Computed values

monoclinic HfO2 [P21/c], Mg on Hf's site next to N on O's site, charge +2, spin 1/2, on the O site with 3 Hf at a mean 2.08 Å, about C1 symmetry
functional: DD-PBE0 on HSE06 geometries
sum of Hf atomic spin populations: 0.05 electrons
sum of Mg atomic spin populations: 0.02 electrons
sum of N atomic spin populations: 0.56 electrons
sum of O atomic spin populations: 0.37 electrons